formula; space group; theory; result
CaAg2SnF8; P2/m, #10; r2SCAN; "elastic constant C11 25.9 GPa; elastic constant C12 42.5 GPa; elastic constant C13 21.3 GPa; elastic constant C22 113 GPa; elastic constant C23 48.0 GPa; elastic constant C33 90.6 GPa"
Eu2SI2; R-3m, #166; r2SCAN+rVV10; "per-atom electron population of the occupied Eu(5d) states 1.4; per-atom electron population of the occupied Eu(4f) states 6.9; occupied Eu 4f band centre relative to the VBM -0.24 eV; per-atom electron population of the occupied S(3p) states 4.7; occupied S 3p band centre relative to the VBM -4.05 eV; per-atom electron population of the occupied I(5p) states 5.2"
SrHfV2O8; C2/m, #12; r2SCAN + SOC; "valence-band spin-splitting energy 0.00 meV; coefficient α of the SOC-induced valence-band spin splitting 0.00 eV Å; spin-orbit-induced spin splitting in the conduction band 0.00 meV; spin-splitting coefficient α for conduction electrons 0.00 eV Å"
Ca2Cu4Sn3Ge; P-4m2, #115; r2SCAN; density of electronic states at ε_F 0.36 per eV per atom
CaMgIn6; P-6m2, #187; r2SCAN; "absolute value of eQV_zz/h at the magnesium nucleus 0.459 MHz; maximum magnesium nuclear quadrupole resonance (NQR) frequency 0.138 MHz"
La3Zr2TaN6; C2/m; r2SCAN; "shortest Ta–N bond length 2.18 Å; shortest Zr–N bond length 2.28 Å; shortest La–N bond length 2.60 Å"
Ba6RhPtAu; P-31c; r2SCAN; ρλ product along the least favorable axis 51.2 ×10⁻¹⁶ Ω m²
LaYCo17; R3m; r2SCAN; net magnetic moment μ 1.50 μB per atom